First-principles data

formula	symmetry	system	functional	remark	calculated energy band gap [eV]
CrKO2(11-20) surface	P63/mmc	film thickness 6.1 Å	HSE06 hybrid DFT	not the ground state	2.0
FI2La	P63/mmc	-	HSE06+D3	-	3.8
Rh5RuY6(010) surface	Cmmm	film thickness 21.5 Å	SOGGA	-	0.0
Mn3Sn2	R-3m	-	r2SCAN meta-GGA	not the ground state	0.0
Au2MgSc3	P4/mmm	-	MS-B86bl	-	0.0
BaInPd(001) surface	C2/m	film thickness 17.1 Å	HISS	-	0.0
Zn6Se5Te	P31m	(10-10) surface, 12.1 Å film	HSE06 hybrid DFT	-	2.8
F4H2HfK2	Amm2	-	HSE06 hybrid DFT	-	4.9
Pb5Se6Sn	P2/m	-	HSE06 hybrid DFT	-	0.4
Ti2Se	C2/m	(100) surface, 6.9 Å film	HSE06 hybrid DFT	-	0.0
Y4SeS3Te2	C2	-	r2SCAN meta-GGA	-	2.1
AgHf6Sb2	P-62m	-	HSE06 hybrid DFT	-	0.0
Cu4In3Pd3Sn2	Cm	-	r2SCAN meta-GGA	-	0.0
BaGaGeH(11-20) surface	P3m1	film thickness 8.6 Å	DFT-LDA	-	0.5
AgMg4Sc3(110) surface	P4/mmm	film thickness 7.4 Å	HSE06 hybrid DFT	-	0.0
SSe4Sn5	I4/mmm	-	HISS	doubtful: the gap is so narrow that the bands may be crossed or inverted	0.1